Simulation summary

[rev-vdW-DF2//r2SCAN+rVV10] CF₂ adsorbed on germanium (100)-(2×1) with one OH and one H on every dimer, the OH groups lined up on the same side of the row, intact molecule, surface coverage 0.78 nm^-2 (remark: not checked against measurements; at best metastable, as a reacted form is lower in r2SCAN+rVV10): E_ads (negative for stable adsorption) = -0.40 eV
[LC-ωPBE-D3(BJ)/SMD//B3LYP-D4] HF-mediated Sn–O bond scission in the SnO₂ model cluster Sn(OH)₃-OSn(OH)₃ in water, no further explicit waters, etchant at 1 mol/L, a path on which the metal first binds the new group (remark: this method missed its lab check; in ωB97M-V/SMD it lies below a neighboring minimum, so is no barrier from that side; includes the metal's uptake of water; the metal may hold too few waters; forms with a further bridge, which can be much lower, were left out): Gibbs free energy of the first transition state (Sn-F bond formation and H transfer) relative to the separated reactants at 25 °C = -1.5 kJ mol⁻¹
[ωB97M-V//ωB97X-D3(BJ)] gas-phase dissociative electron attachment e⁻ + Ir(EtCp)(CO) → Ir(CO) + EtCp⁻ (remark: not checked against measurements; a ground state's spin is unsure): 0 K thermochemical limit for the reaction = 1.54 eV
[B3LYP-D4/C-PCM] second TS of aqueous Si–O bond scission by the HF/H₃O⁺ pair in Si(OSiH₃)₃-OH (a molecular model of SiO₂), 3 further explicit waters, etchant at 1 mol/L, its parts already together, associative path; at this point: H transfer: Si-O bond distance (bond to the leaving group) = 1.739 angstrom, abs(ν_imag) = 216 cm^-1
[r2SCAN meta-GGA] low-density amorphous InGaZnO₄ (5.24 g/cm³), O atom (bonded to 1 In, 1 Ga and 1 Zn; 3.29 Å from the defect) at an O vacancy holding one H (charge -1; as H on metal; the missing O was bonded to 1 Ga and 2 Zn; nearest metals Zn at 1.6 Å, Ga at 1.7 Å, Zn at 2.1 Å, Zn at 2.8 Å and Zn at 3.7 Å) (remark: not checked against measurements; a learned potential made the glass; it may ionize in a larger cell; metals trap two of the electrons, and in HSE06 such forms are almost never as stable as charge +1; without the cell's charged background, about 0.2 eV higher per unit of positive charge; with the core hole its sign may differ): initial-state O 1s core-level shift (CLS) from the mean O binding energy in the defect-free film = -0.34 eV, initial-state oxygen 1s core-electron binding energy minus that of the same atom without the defect = -0.36 eV
[CCSD(T)//ωB97X-D3(BJ)] the gas-phase dissociative electron attachment e⁻ + Ru(CNMe) → Ru⁻ + CNMe, CNMe: methyl isocyanide (remark: not checked against measurements; some of this molecule's thresholds have a large triples correction; an atom's spin-orbit lowering may be too small): 0 K thermochemical limit for the reaction = 0.74 eV
[ωB97X-D3(BJ)] gaseous Sb(SH)2⁺, singlet, cation of: bis(sulfanyl)antimony: central atom–ligand distance d(Sb–S) = 2.305 angstrom, S–Sb–S angle = 94 °
[r2SCAN+rVV10] initially clean RuAl(110) after adsorption of 8.0 H atoms per nm², 1.00 nm^2 surface supercell (remark: r2SCAN+rVV10's magnetism here may be an artefact): mean Bader charge before modification of surface Al bonded to 2 H of the added atoms = 1.72 e, average Bader charge on surface Al atoms with 2 added H, after surface modification = 2.09 e, mean Al–Ru back-bond length before modification, for back bonds that stay intact, surface Al bonded to 2 of the added H = 2.574 angstrom, average length of the unbroken Al–Ru back bonds after surface modification, for surface Al atoms with 2 added H attached = 2.573 angstrom
[scalar-relativistic r2SCAN] isolated neutral Ar–Hf atom pair, lowest electronic state found, relative to the separated-atom limit (remark: not checked against measurements; lacks spin-orbit coupling, which matters here): V(r = 1.6 Å) = 13.92 eV, V(r = 1.8 Å) = 6.521 eV, V(r = 2 Å) = 3.075 eV, V(r = 2.2 Å) = 1.513 eV, V(r = 2.4 Å) = 0.813 eV, V(r = 2.6 Å) = 0.461 eV
[DFT (PBEsol)] polar orthorhombic (Pca21) ZrO₂ with La on 3.12% of the cation sites and Cl on 1.56% of the anion sites, zero stress, single Zr₃₁LaO₆₃Cl SQS, single domain, axis 1 ∥ long axis, axis 3 ∥ P (fluorite reference) (remark: not checked against measurements): piezoelectric stress coefficient e33 = -1.56 C m⁻², piezoelectric stress coefficient e31 = -1.71 C m⁻², piezoelectric stress coefficient e32 = -1.80 C m⁻², piezoelectric stress coefficient e15 = -0.29 C m⁻², piezoelectric stress coefficient e24 = 0.71 C m⁻²
[ωB97X-D3(BJ)] gaseous FeI2(CO)3⁻, doublet, anion of: tricarbonyldiiodoiron: central atom–ligand distance d(Fe–I) = 2.607 angstrom, min. Fe-C distance (centre to ligand) = 1.782 angstrom, maximum Fe–C distance (central atom to ligand) = 1.826 angstrom, smallest carbon–iron–carbon angle = 92 °, widest angle at iron between two Fe–C bonds = 177 °, minimum C-Fe-I angle = 89 °
[r2SCAN-D4//ωB97X-D3(BJ)] gas-phase dissociative electron attachment e⁻ + HfCp2Br → HfCpBr + Cp⁻ (remark: not checked against measurements; a ground state's spin is unsure): 0 K thermochemical limit for the reaction = 2.83 eV
[r2SCAN + Boltzmann transport with a constant mean free path] NaAg₂ (space group Fd3̄m), after r2SCAN structural relaxation (remark: not checked against measurements): transverse orbital magnetoresistance Δρ/ρ at Bλ = 100 T nm (averaged over three axes) = 1.2 %, transverse orbital magnetoresistance Δρ/ρ at Bλ = 1000 T nm (averaged over three axes) = 36 %, longitudinal orbital MR (three-axis average, field × mean free path = 100 T nm) = 0.41 %, longitudinal orbital MR (three-axis average, field × mean free path = 1000 T nm) = 22 %
[r2SCAN molecular dynamics] SiC (space group F4̄3m), primary knock-on carbon atom, PKA bonded to 4 Si, 184-atom supercell, T = 0 K, recoil about 3° off [100] and 52° from the direction to a bonded neighbor, impact parameter 0.2 Å with the C atom 4.3 Å ahead (remark: not checked against measurements; from the kinematics of one head-on collision with a free atom): kinematic threshold energy E_th of incident Xe ions for any lasting lattice damage = 58.6 eV, threshold electron energy for any lasting knock-on damage = 90.5 keV
[HSE06 hybrid DFT] amorphous Al2O3 on β-Ga2O3(-201), O atom (bonded to 3 Al at 1.76 to 2.08 Å; 4.8 Å from the defect's centre; 3.5 Å into the amorphous Al2O3 from the interface) at an O vacancy (charge 0; 5.4 Å into the amorphous Al2O3 from the interface) in a stack (remark: one small model of the interface; the glass has partly ordered): IAO-derived net atomic charge q(O) in the ground state = -0.89 e
[PBEsol ΔSCF on r2SCAN+rVV10 geometries] amorphous Si3N4 with 4.3 NH2 and 4.3 NH per nm², O atom (bonded to 2 O) of intact adsorbed O3, coverage 0.86 per nm² (remark: not checked against measurements; one small patch, and a learned potential made the glass; the surface is metastable, as it has a lower form; at best metastable, as a reacted form is lower; less sure, as electrons probably drifted into a level that the hole pulls down): core-level O 1s binding-energy shift (relative to O bonded to 2 O in gaseous O3) = -9.40 eV
[harmonic transition-state theory on rev-vdW-DF2] *Co(C₂H₅)Cl + *H → *CoCl + *C₂H₆ on Co(0001) (remark: this method missed its lab check on barriers; the saddle is only one stage's, and another may be higher; DFT didn't follow the whole path): log10 of the site-normalized forward rate constant in s⁻¹ at unit coverages, 200 °C = 5.8, log10 of the site-normalized forward rate constant in s⁻¹ at unit coverages, 300 °C = 7.2, log10 of the site-normalized forward rate constant in s⁻¹ at unit coverages, 400 °C = 8.2, log₁₀(k_−1/s⁻¹), reverse step, per site with θ = 1 for each reacting adsorbate, T = 300 °C = 8.0
[HSE06-D3//r2SCAN+rVV10] (benzene)(1,3-cyclohexadiene)ruthenium adsorbed on α-cristobalite SiO2(101) with 4.9 single silanols per nm², intact molecule, surface coverage 0.61 nm^-2 (remark: the same calculation in r2SCAN+rVV10 missed its lab check): E_ads (negative for stable adsorption) = -0.90 eV
[B2GP-PLYP-D3(BJ)//ωB97X-D3(BJ)] gas-phase DEA pathway from ZrCl₃(NSi₂H₆) to the fragment anion NSi₂H₆⁻ and its neutral counterpart ZrCl₃ (remark: not checked against measurements): 0 K thermochemical limit for the reaction = 1.93 eV
[transition-state theory on rev-vdW-DF2//r2SCAN+rVV10] model native oxide of W: a-WO₃, 4.1 OH nm⁻², reaction Ru(tmm)(CO)3 → Ru(tmm)(CO)2* + CO (Ru(tmm)(CO)3 = tricarbonyl(trimethylenemethane)ruthenium) at a full inhibitor layer of trimethoxy(propyl)silane (bound by Si(nPr)(OMe)3 + H* → SiC5H13O2* + CH4O; 2.0 per nm²), cell footprint 1.46 nm², gas pressure set to 10 Pa (remark: not checked against measurements; an unconfirmed saddle; one patch of a glass that a learned potential made; with estimated vibrations): log10 of the surface reaction rate constant relative to the adsorbed state, k in s⁻¹, T = 250 °C = -8.5
[PBE0-D3(BJ)//ωB97X-D3(BJ)] gas-phase ion-pair formation e⁻ + c-C5H10 → C5H9⁺ (SMILES [CH]1CCCC1) + H⁻ + e⁻, parent molecule: cyclopentane (remark: not checked against measurements): 0 K thermochemical limit for the reaction = 10.42 eV
[harmonic transition-state theory on RPBE//rev-vdW-DF2] surface reaction SiCl₃N(C(CH₃)(NCH(CH₃)₂))(CH(CH₃)₂)(ads) → SiCl₂N(C(CH₃)(NCH(CH₃)₂))(CH(CH₃)₂)(ads) + Cl(ads) on NiSi(111) with Ni/Si termination: log₁₀(k_−1/s⁻¹), reverse step, per site with θ = 1 for each reacting adsorbate, T = 300 °C = -10.7, log10 of the probability of reaction per surface impingement from the gas at 300 °C = -26.2
[r2SCAN meta-GGA] GaAs, V_As-Si_Ga complex, charge state 0 (remark: the vacancy's electrons may be shared out unevenly): average partial charge from Bader analysis of 2 gallium atoms 2.6 Å away from the defect center = 0.48 e, average partial charge from Bader analysis of 3 arsenic atoms 3.1 Å away from the defect center = -0.74 e, Bader partial charge q on one gallium atom lying 3.3 Å from the defect center = 0.61 e, average partial charge from Bader analysis of 2 arsenic atoms 3.9 Å away from the defect center = -0.64 e, average partial charge from Bader analysis of 4 arsenic atoms 4.1 Å away from the defect center = -0.66 e, average partial charge from Bader analysis of 2 gallium atoms 4.1 Å away from the defect center = 0.66 e
[r2SCAN+rVV10] Sr-doped tetragonal (P42/nmc) HfO₂ with Sr on 3.12% of cation sites and compensating vacancies on 1.56% of O sites, in-plane lattice fixed to the polar phase's (001) plane at -2% biaxial strain, most stable orientation of this phase, one Hf₃₁SrO₆₃ special quasirandom structure (remark: the tetragonal cell is distorted, and is tetragonal only on average): mean Bader net atomic charge on strontium = 1.60 e, mean Bader net atomic charge on hafnium = 2.73 e, mean Bader net atomic charge on oxygen = -1.37 e
[DD-r2SCAN] c-BN, Hᵢ-V_N complex, charge-state-specific ground-state geometry (remark: not checked against measurements): charge-state +1 relaxation volume, Fermi level pinned to the valence band edge = 2.2 Å^3, V_rel (q = +1, E_F = CBM) = 2.8 Å^3, rate of change of the formation energy with equibiaxial tensile strain in (001), charge +1, Fermi level at the top of the valence band = -87 meV/%, strain derivative of the defect formation energy for uniaxial stress along [110] (tensile strain positive), charge state +1, E_F at the VBM, minimum over defect orientations = -84 meV/%, formation energy change per unit tensile strain under [110] uniaxial stress, highest value over orientations, q = +1, E_F at the valence band maximum = -4 meV/%
[rev-vdW-DF2] decomposition of surface-bound Mo(C₂H₅)F₂ to surface-bound Mo(C₂H₅)F and fluorine adatom on Mo(110) (remark: this method missed its lab check; the saddle has no imaginary mode on a rigid slab): activation barrier relative to the adsorbed reactant = 0.45 eV
[scalar-relativistic r2SCAN] an isolated pair of neutral N and Ar atoms, lowest electronic state found, spin-unrestricted: ⟨S^2⟩ at 1.4 Å separation = 0.76, ⟨S^2⟩ at 1.5 Å separation = 0.76, ⟨S^2⟩ at 1.6 Å separation = 0.76, ⟨S^2⟩ at 1.8 Å separation = 0.76, ⟨S^2⟩ at 2 Å separation = 3.76, ⟨S^2⟩ at 2.2 Å separation = 3.76
[ωB97M-V//r2SCAN+rVV10] amorphous HfO₂ with 6.7×10¹⁴ OH/cm², reaction Hf(NEtMe)4 → HfC12H32N4(H)* (in which the surface's O-H bond parts, with what it took from the surface in brackets; Hf(NEtMe)4 = tetrakis(ethylmethylamido)hafnium) at a full inhibitor layer of trimethoxy(propyl)silane (bound by Si(nPr)(OMe)3 + H* → SiC5H13O2* + CH4O; 2.5 per nm²), less one molecule per cell,, simulation cell cross-section 1.19 nm² (remark: not checked against measurements; crowded by its periodic images; one patch of a glass that a learned potential made): transition-state energy relative to the adsorbed state = 0.34 eV
[r2SCAN+rVV10] wurtzite Ga₀.₇₅Sc₀.₂₅N with 4.17% Gd on the cation sublattice, stress-free, single Ga₃₄Sc₁₂Gd₂N₄₈ special quasirandom structure, lowest-barrier path found without constraints for polarization reversal in 48 formula units (remark: not checked against measurements): barrier height for polarization switching = 87.4 meV per formula unit
[scalar-relativistic LDA] isolated neutral Sr–I atom pair, lowest electronic state found, classical scattering, repulsive part of the potential, vs. center-of-mass energy (remark: not checked against measurements): momentum-transport cross section for collisions at 100 eV = 5.86 Å², momentum-transport cross section for collisions at 300 eV = 3.52 Å², momentum-transport cross section for collisions at 1000 eV = 1.88 Å², momentum-transport cross section for collisions at 3000 eV = 0.994 Å²
[BEEF-vdW on rescaled rev-vdW-DF2 geometries] single Ge-for-Sc substitution 0.2 Å under the mixed Al–Sc termination of Al₃Sc(111) (remark: the same calculation in rev-vdW-DF2 missed its lab check on pure metals): substitution energy E_sub (Ge on the Sc site, elemental solid reference states) = 1.96 eV, seg. energy (ref. like site at depth 4.9 Å, negative favors this site) = -1.06 eV
[r2SCAN-D4//ωB97X-D3(BJ)] gas-phase dissociative ionization e⁻ + tBuBr → CH3CBrCH3⁺ + CH3 + 2 e⁻, parent molecule: tert-butyl bromide: 0 K thermochemical limit for the reaction = 10.52 eV